With r2SCAN+rVV10, we obtain for Mn substituting for V (8-fold site) in V5CAs3 [P63/mcm] (1 in 20) (remark: doubtful: it includes the strain energy of another functional's geometry) a substitutional energy of 0.43 eV. Calculations on a Mn(Nb) center in intermetallic Nb2V3Al [P6_3/mmc] (1 out of 12) with PBEsol yield a substitutional energy of 1.02 eV. With r2SCAN, we obtain for a Pb(Sn) center in Na2SnBr4 (sodium tin bromide) [Cmmm] (1 out of 4) a substitutional energy of -0.75 eV. Calculations on a Zr(W) center in GeSi3TaW [P4mm] (1 out of 4) with r2SCAN+SOC yield a substitutional energy of -0.40 eV. With r2SCAN, we obtain for an In(Nb) center in L21 AlCo2Nb (1 out of 8) a substitutional energy of 1.67 eV. With HSE06, we obtain for Ge substituting for Se (site 2 of 3) in ZrSe3 [P21/m] (1 in 24) (remark: doubtful: it includes the strain energy of another functional's geometry) a substitutional energy of 1.72 eV. With r2SCAN, we obtain for a Ge(In) center (6-fold site) in In3S4 (indium sulfide) [I4_1/amd] (1 out of 12) a substitutional energy of 0.78 eV. With PET-MAD-S 1.6 (machine-learned potential), we obtain for Pt substituting for Pd (site 2 of 3) in Zr3Pd4 [R-3] (1 in 16) a substitutional energy of -0.70 eV. With HSE06, we obtain for a W(Ca) center in intermetallic CaCd2 [P6_3/mmc] (1 out of 12) a substitutional energy of 5.73 eV. With HSE06, we obtain for a Br(O) center (site 2 of 4) in O2Si [Cc] (1 out of 24) a substitutional energy of 6.33 eV. With LDA, we obtain for a Cd(Ca) center in Ca3TlN (calcium thallium nitride) [Pm-3m] (1 out of 24) (remark: doubtful: it includes the strain energy of another functional's geometry) a substitutional energy of 1.39 eV. Calculations on Te substituting for Po in Cs2PoAt6 [Fm-3m] (1 in 4) with SCAN+rVV10 (remark: doubtful: it includes the strain energy of another functional's geometry) yield a substitutional energy of 0.18 eV.